First-principles data

1. wurtzite ZnS with 41.7% Mg on the cation sublattice, zero stress, one Zn28Mg20S48 special quasirandom structure (SQS), single-domain: r²SCAN (remark: not checked against measurements) second-order elastic constant C11 108 GPa, second-order elastic constant C12 55 GPa, second-order elastic constant C13 45 GPa, second-order elastic constant C33 121 GPa, second-order elastic constant C44 24 GPa
2. bare Mo(110), N atom (bonded to 2 C and W) of intact adsorbed W(NtBu)2(NMe2)2, coverage 0.65 per nm²: r2SCAN+rVV10 (remark: partly dissociated, with a bond stretched by over 18%; at best metastable, as a reacted form is lower) length of the N–C bond 1.45 Å, length of the N–W bond 1.99 Å, height above the topmost non-hydrogen atom of the adsorbate-free surface 3.7 Å
3. hexagonal GaN, B–Mn defect pair (B(Ga)–Mn(Ga)), charge -1, spin 5/2, about C1 symmetry, nucleus: Ga with 4 N at 1.90 to 1.97 Å, 3.2 Å from the atom with the most spin: DD-PBE0 on HSE06 geometries ⁶⁹Ga quadrupole coupling constant -12.5 MHz, local spin population from Voronoi analysis 0.011 electrons
4. wurtzite AlN (P63mc), B on Al's site next to Zr on Al's site, charge -1, spin 1, about Cs symmetry, nucleus: N with 1 B at 1.45 Å, 2 Al at 1.91 Å and 1 Zr at 2.13 Å, 2.13 Å from the atom with the most spin: HSE06 (remark: sensitive to the k-mesh) smallest-magnitude principal value of the ¹⁴N hyperfine tensor 8.30 MHz, intermediate-magnitude principal value of the ¹⁴N hyperfine tensor 8.48 MHz, largest-magnitude principal value of the ¹⁴N hyperfine tensor 12.1 MHz, core contribution to A_iso(¹⁴N) -0.53 MHz
5. GaAlAs2 (space group P-4m2) in which Si replaces 6.25% of the Al atoms (6.8×10²⁰ cm⁻³), atomically ordered alloy, neutral dopants on a regular lattice, r2SCAN cell of the dopant-free crystal, SOC off: TASK on r2SCAN geometries (remark: the same calculation in HSE06 missed its lab check) calculated band-gap change ΔEg for jellium electron doping of the pure host to the same carrier concentration -0.017 eV
6. initial complex formed between IrH(CO)4 and SiCl2 in the gas phase en route to the insertion product Ir(SiHCl2)(CO)4, spin singlet: ωB97M-V//ωB97X-D3(BJ) (remark: not checked against measurements) relative enthalpy at 298 K (vs. separated reactants) -19.3 kJ mol⁻¹
7. pristine (001) facet of C54-type TiSi2, C atom (bonded to 2 C and 2 Co) of intact adsorbed dicobalt hexacarbonyl tert-butylacetylene, 0.64 nm⁻² coverage: r2SCAN on r2SCAN+rVV10 geometries (remark: the thin slab distorts; the surface is metastable, as it has a lower form; partly dissociated, with a bond stretched by over 18%) net Bader charge of the carbon atom in the ground state -0.15 e, atoms-in-molecules (AIM) charge on C with the core vacancy present and its charge counted -1.19 e, core-hole-induced increase in the adsorbate's Bader electron count (overestimates CT) 0.92
8. SnF4(001), reaction Sn(acnac)2* + 2 F* → Sn vacancy + SnF2(acnac)2(g) (acnac = 4-iminopent-2-en-2-olate) at a top Sn atom (originally bonded to 6 F), 1.65 nm² cell: r2SCAN+rVV10 (remark: not checked against measurements) etch product desorption energy 4.43 eV
9. Al2O3 on gallium-terminated (001) GaAs, Ga atom (bonded to 1 O at 2.08 Å and 2 As at 2.62 to 2.66 Å; 0.0 Å from the defect's centre; 0.1 Å into the GaAs from the interface) at a Ga dangling bond (backed by two As and one O) (charge -1; 0.1 Å into the GaAs from the interface) in a stack: PBEsol ΔSCF on HSE06 geometries (remark: atoms' shifts narrowly missed their lab check; one small model of the interface) Ga 2p XPS peak shift towards higher binding energy from the mean peak position inside defect-free GaAs -0.92 eV, Ga 2p ΔBE (initial-state part, ref. mean BE inside GaAs without the defect) -1.40 eV, Ga 2p core-level shift due to final-state screening, measured from the interior average of the GaAs with the defect absent 0.48 eV
10. SiO2/Al0.25Ga0.75N (polar faces), N dangling bond (backed by three Ga) with added H (charge +1; spin moment 1 μB; 0.4 Å into the Al0.25Ga0.75N from the interface at the N face (000-1) of Al0.25Ga0.75N; nearest its centre are H at 0.5 Å, N at 0.5 Å and Ga at 2.1 Å) in a stack: PBEsol on HSE06 geometries (remark: atoms' shifts narrowly missed their lab check; one small model of the interface; its carriers may lie in a trap of the stack's own) defect-induced initial-state ΔEB(N 1s) for one atom at a distance of 0.5 Å from the defect center 0.58 eV, defect-induced Ga 2p XPS binding energy shift in the initial-state approximation, averaged over the 2 atoms forming the lower-valued of 2 sets located 2.1 Å from the center of the defect 0.46 eV, defect-induced Ga 2p XPS binding energy shift in the initial-state approximation for the one atom of the higher-valued of 2 types located 2.1 Å from the center of the defect 0.52 eV, defect-induced initial-state ΔEB(O 1s) for one atom at a distance of 2.5 Å from the defect center 0.73 eV, defect-induced initial-state ΔEB(O 1s) for one atom at a distance of 2.6 Å from the defect center 1.60 eV, defect-induced initial-state ΔEB(O 1s) for one atom at a distance of 2.7 Å from the defect center 1.71 eV
11. amorphous indium zinc oxide with an atomic In:Zn ratio of 5:1, O atom (bonded to 3 In and 1 Zn; 3.42 Å from the defect) at interstitial H (charge +1; as a hydroxyl; nearest metals Zn at 2.4 Å, In at 2.6 Å, In at 2.7 Å, In at 2.8 Å and Zn at 2.8 Å): r²SCAN (remark: not checked against measurements; a learned potential made the glass; without the cell's charged background, about 0.2 eV higher per unit of positive charge; with the core hole its sign may differ) O 1s binding energy shift in the initial-state approximation, relative to the O mean in the pristine film 0.38 eV, initial-state oxygen 1s core-electron binding energy minus that of the same atom without the defect 0.14 eV
12. amorphous 3:1:2 indium-gallium-zinc oxide, In atom (bonded to 6 O; 3.85 Å from the defect) at an O vacancy holding one H (charge -1; as H on metal; the missing O was bonded to 1 In and 2 Zn; nearest metals Zn at 1.8 Å, Zn at 2.0 Å, In at 2.1 Å, In at 3.3 Å and Ga at 3.4 Å): LAK on r2SCAN geometries (remark: such values missed their lab check, which had only other elements; a learned potential made the glass; it may ionize in a larger cell; metals trap two of the electrons, and in HSE06 such forms are almost never as stable as charge +1) ¹¹⁵In NMR quadrupolar coupling parameter C_Q -194 MHz
13. β-Ga2O3 (C2/m), Fe on Ga's site next to Mg on Ga's site, in its lowest form at each charge: HSE06 (remark: the supercell may bias an open shell's anisotropy; not checked against measurements) P_min (q = -1, EF at VBM), lowest principal value of the elastic dipole tensor Pij (P > 0 for expansion) 5.3 eV, intermediate principal value of the force dipole tensor (elastic dipole, positive for dilation of the crystal) in the -1 charge state, EF at the valence band top 5.6 eV, maximum principal elastic dipole, charge -1, EF − E_VBM = 0 (positive for expansion) 6.0 eV
14. Zn2SnO4 (P4122), with 3.12% of O replaced by Cl (1.5 × 10^21 cm^-3), ordered neutral dopants, site coordinated by 3 Zn + 1 Sn, undoped-host r2SCAN lattice, point symmetry 1, no SOC: HSE06 on r2SCAN geometries (remark: not checked against measurements) free-electron-to-donor ratio n/ND 1, calculated Eg (undoped host) 3.226 eV
15. Co_i in amorphous TiSi2O6, in charge state -1, EF = (E_VBM + E_CBM)/2, averaged over the most favourable site per cell: PBEsol on r2SCAN geometries (remark: not checked against measurements; a learned potential made the glass; charge or spin leaves the guest in some cells; an electronic state is unsure; this method may prefer other sites) solution energy with bulk cobalt as the reference state 4.00 eV, solution energy relative to an isolated Co atom -1.82 eV
16. ferroelectric orthorhombic HfO2, Hf-site Sc, charge +1, spin 1, about C1 symmetry, nucleus: O with 3 Hf at 2.06 to 2.16 Å, 2.67 Å from the atom with the most spin: HSE06 (remark: a lower, rearranged state exists; the electron may be partly the host's own) ¹⁷O A_iso -2.57 MHz, A_dip(¹⁷O) (A∥ = A_iso + 2A_dip) -3.65 MHz, e²qQ/h for ¹⁷O 1.08 MHz, electric field gradient asymmetry parameter 0.74, local spin population from Voronoi analysis 0.040 electrons, PAW-sphere s spin population of the atom 0.001 electrons
17. the reaction IrF* → Ir* + F* on Ir(111) precovered with 3.9 N per nm², 1.03 nm² cell: rev-vdW-DF2 (remark: this method puts whole depositions too far uphill) reaction energy relative to isolated adsorbed species, without coadsorbate interactions 1.09 eV
18. Pb2ZrTiO6 (R3m, rhombohedral), Pb-site Ag, substitutional 3a site bonded to 9 O, mean bond length at the site 2.77 Å, atoms exchanged with the pure elemental phases: rev-vdW-DF2 with HSE06 band edges (remark: not checked against measurements) formation energy for EF in the middle of the band gap 1.98 eV, equilibrium charge state for a mid-gap Fermi level -1 e
19. bixbyite In2O3 (Ia-3), Si on In's site next to Ti on In's site, charge +2, on the In site with 6 O at 2.13 to 2.23 Å, atom: Si with 4 O at 1.68 to 1.69 Å, part of the defect: r²SCAN net Bader charge on Si in the ground state 3.16 e
20. one O atom on free-standing monolayer h-BN with a single B vacancy whose 3 rim atoms are replaced by O, where it lands: r2SCAN+rVV10 ω_max of the guest (harmonic, fixed sheet) 698 1/cm, 2nd highest harmonic vibrational frequency of the guest (sheet fixed) 578 1/cm, ω_harm of the guest (3rd highest mode, frozen sheet) 356 1/cm
21. HfZrO4 (Pc, monoclinic), Al–Ti defect pair (Al(Hf)–Ti(Hf)), ordered phase of the alloy, minimum-energy defect configuration at each q: HSE06 (remark: the pair may not be bound; the supercell may bias an open shell's anisotropy; not checked against measurements) shift of the defect formation energy on -1.5% hydrostatic volume change, q = -3, Fermi level pinned at the valence band maximum 53 meV, shift of the defect formation energy on +1.5% hydrostatic volume change, q = -3, Fermi level pinned at the valence band maximum -58 meV, change in defect formation energy at -2% biaxial strain in the (001) plane for charge state -3, with the Fermi level at the VBM 6 meV, change in defect formation energy at +2% biaxial strain in the (001) plane for charge state -3, with the Fermi level at the VBM -153 meV, change in defect formation energy at -1% strain under uniaxial stress along [100], charge state -3, Fermi level at the VBM -22 meV, change in defect formation energy at +1% strain under uniaxial stress along [100], charge state -3, Fermi level at the VBM 0 meV
22. HfO2 (Pbcn, SG 60) with scandium at 6.25% of cation sites, charge neutrality being kept by oxygen vacancies at 1.56% of oxygen sites, polar-phase (001) in-plane lattice, ε∥ = -1%, this phase in its lowest-energy epitaxial orientation, single quasirandom Hf30Sc2O63 supercell: HSE06 on r2SCAN+rVV10 geometries (remark: not checked against measurements) energy of the highest filled state with respect to the polar Pca2_1 film's, with the anions as the alignment reference -0.41 eV, conduction band edge relative to that of the polar Pca21 film, with levels aligned at the anions -0.02 eV
23. Si0.5Ge0.5(100)-(2×1) slab whose dimer atoms each carry one Cl, Cl atom (bonded to Si of the surface; Cl-surface Si 2.11 Å) of reacted Cl2 (split into 2 × Cl (on Si)), 0.82 nm⁻² coverage: r2SCAN ΔSCF on r2SCAN+rVV10 geometries (remark: not checked against measurements; one random arrangement of the alloy; other products may be lower) BE(Cl 2p3/2) − BE(Cl 2p3/2, Cl bonded to Cl in Cl2 gas) -3.21 eV, initial-state component of the Cl 2p3/2 binding-energy shift with respect to Cl bonded to one other Cl in the free Cl2 molecule -0.16 eV, screening contribution to the Cl 2p3/2 binding energy shift vs. Cl bonded to Cl in gaseous Cl2 -3.05 eV
24. Ge(100)-p(2×2) (clean, buckled dimers), intact adsorbed ZrCp(NMe2)3, 0.78 nm⁻² coverage: r2SCAN on r2SCAN+rVV10 geometries adsorption-induced vacuum level shift ΔE_vac (relative to the surface without adsorbate) -1.95 eV
25. amorphous SiO2 bearing 1.4 free OH groups per nm², ligand transfer O* + PF5 → O-PF4* + F*, which hands F to a top Si atom (originally bonded to 4 O), in-plane supercell area: 1.45 nm2: ωB97M-V//r2SCAN+rVV10 (remark: not checked against measurements; one patch of a glass that a learned potential made; the site is in a strained three-membered ring; the surface is metastable, as it has a lower form) adsorption energy of the unreacted molecule (negative = exothermic) -0.58 eV
26. m-ZrO2, N–Sr defect pair (N(O)–Sr(Zr)), charge -1, on the O site with 3 Zr at 2.05 to 2.16 Å, atom: Zr with 6 O at 1.97 to 2.42 Å and 1 N at 2.13 Å, 2.1 Å from the defect: PBEsol ΔSCF on r2SCAN geometries (remark: such values missed their lab check, which had only other elements) Zr 3d core-level shift relative to the perfect crystal -0.59 eV
27. elementary step HCHO* → HCO* + H* on the Ru(0001) surface precovered by 1.9 chd nm⁻², 1.59 nm² cell, chd: 1,3-cyclohexadiene: rev-vdW-DF2 (remark: this method missed its lab check on clean surfaces' barriers; the clean surface's cell may differ in width) coverage-induced shift of the transition-state energy from its clean-surface value, both relative to the gas phase -0.10 eV
28. 4H-SiC, interstitial Ta, polytype 4H, total charge Q = +3: PBEsol (remark: from a small supercell, whose images affect the defect strongly) on-site force constant of Ta along the softest direction 33.1 eV/Å², Ta self-force constant in the principal direction of intermediate stiffness 35.5 eV/Å², on-site spring constant k_max of tantalum in the direction of greatest stiffness 42.1 eV/Å²
29. O vacancy holding one H in amorphous In-Sb oxide (In:Sb = 5:1), site-averaged: DD-PBE0 (remark: a learned potential made the glass; not checked against measurements; in r2SCAN it would probably ionise first at some sites) min. single-hop energy barrier for hydroxyl formation from H bound to metal, charge state +1 0.92 eV, smallest activation energy for an elementary H jump between metal cations, charge state +1 1.75 eV
30. amorphous phase of Al2SiO5, reaction Al-O + NH3 → Al-NH2 + H-O of one molecule with one Al-O bond, one typical site with d(Al–O) = 1.8 Å, CN(attacked Al) = 4 O, CN(leaving O) = 1 Si + 2 Al, angles at O = 92° and 138° to this bond: rev-vdW-DF2 on r2SCAN+rVV10 geometries (remark: barely checked against measurements; a learned potential made the glass; other bonds change too; probably about 0.2 eV too low, to judge by coupled cluster on molecules; the search is unsure in glasses with a metal) energy of the activated complex relative to the free gas and the bare glass 2.60 eV, activation barrier ΔE‡ referenced to the molecule's most stable precursor state at the bond 2.64 eV
31. Ta2N (P-31m), interstitial S, most stable site, S taken from H2S with release of H2: PBEsol on rescaled r2SCAN geometries (remark: not checked against measurements; the lowest interstitial has a host atom off its site, which may take a high barrier to reach; in the undisturbed crystal it would dissolve less, bind to vacancies more strongly and perhaps move faster) energy of solution ΔE_sol (ZPE not included) 2.70 eV, solution energy including r2SCAN zero-point energy 2.65 eV
32. the gas-phase abstraction SiH(N(CH3)2)3 + H → SiH(N(CH2)(CH3))(N(CH3)2)2 + H2: transition-state theory with Eckart tunneling on ωB97M-V//ωB97X-D3(BJ) log₁₀ reaction probability per collision (100 °C, high-pressure limit) -3.6, log₁₀ reaction probability per collision (200 °C, high-pressure limit) -3.3, log₁₀ reaction probability per collision (300 °C, high-pressure limit) -3.0, log₁₀ reaction probability per collision (400 °C, high-pressure limit) -2.8